First-principles data

Within HSE06, the hydrogen interstitial paired with a substitutional nitrogen impurity at the oxygen site in polar orthorhombic hafnia (#29) (ground-state configuration in each charge state) (remark: its two charges lie on unlike sites or axes; not checked against measurements) is found to have a (0/2-) defect level above the top of the valence band of 4.59 eV, a ∂(ε(0/-2) − E_VBM)/∂P of 12 meV/GPa and a pressure coefficient of the depth of the (0/-2) charge transition level below the conduction band edge of -3 meV/GPa.
Within r2SCAN, B on Al's site next to interstitial N in wurtzite AlN (P63mc) (in its lowest form at each charge) (remark: not checked against measurements) is found to have a (0/-) defect level above the top of the valence band of 2.16 eV, a ∂(ε(0/-1) − E_VBM)/∂P of 3 meV/GPa and a pressure coefficient of the depth of the (0/-1) charge transition level below the conduction band edge of 40 meV/GPa.
Within DD-RSH-CAM, the oxygen interstitial in CdI2-type hafnium disulphide (remark: a lower state may be missing; this method missed its lab check) is found to have a (0/2-) defect level above the top of the valence band of 1.57 eV and a (0/2-) defect level below the bottom of the conduction band of 0.47 eV.
A substitutional cadmium dopant in diamond (carbon) was studied in G₀W₀@r²SCAN + r²SCAN relaxation energies (remark: not converged with the cell's size; the host's gap may be too narrow; not checked against measurements), where its (-/2-) defect level above the top of the valence band equals 3.82 eV.
Within G₀W₀@r²SCAN + r²SCAN relaxation energies, a substitutional lithium impurity at the germanium site in tetragonal GeSi3 (#115) (ordered alloy) (remark: a charge may not be stable; not converged with the cell's size; not checked against measurements) is found to have a (-/2-) defect level above the top of the valence band of 0.86 eV.
A substitutional titanium impurity at the silicon site in beta-silicon nitride (ground-state configuration in each charge state) was studied in r2SCAN (remark: not checked against measurements), where its (0/-) defect level above the top of the valence band equals 3.20 eV, its ∂(ε(0/-1) − E_VBM)/∂P equals 16 meV/GPa and its pressure coefficient of the depth of the (0/-1) charge transition level below the conduction band edge equals -1 meV/GPa.
Within HSE06, a substitutional tungsten impurity at the carbon site in 4H-silicon carbide (at the 2b Wyckoff position with 4 Si nearest neighbours, average distance 1.88 Å) (remark: spin-orbit coupling matters here, and is left out; less sure for a partly filled d or f shell; the host's gap may be too narrow) is found to have a (0/-) defect level above the top of the valence band of 2.99 eV and a (0/-) defect level below the bottom of the conduction band of 0.15 eV.
Ge on As's site in zinc-blende AlAs (F-43m) was studied in HSE06 (remark: a charge may not be stable; not checked against measurements), where its (+/0) defect level above the top of the valence band equals 0.08 eV and its (+/0) defect level below the bottom of the conduction band equals 2.00 eV.